Task: estimate the vdW-DF2 result for SrGeS2 (space group R-3m).
Answer: formation energy -1.4 eV per atom

Q: What does DFT (r2SCAN) give for Rh2ZnAl (space group Fm-3m) (+1% uniaxial strain along [001])?
A: The volume is 13 Å³ per atom.

Q: What does MACE-MPA-0 (machine-learned potential) give for Mg3Pd2 (space group P-3m1)?
A: The bulk modulus is 62 GPa.

Q: What does r²SCAN+rVV10 give for SrScCuTe3 (space group P21/m)?
A: The volume is 28 Å³ per atom.